Formula; Space group; Theory; Longitudinal speed of sound in a polycrystal [km/s]; Transverse speed of sound in a polycrystal [km/s]; Elastic Debye temperature [K]
W3Ru; Pm-3n; PET-OMAD-S (machine-learned potential); 4.949; 2.447; 329.5